First-principles data

r²SCAN predicts that Ba2TiSnO6 (space group Amm2) (+2% uniaxial strain along [001], other dimensions held) has a mean electron effective mass of 0.45 electron masses.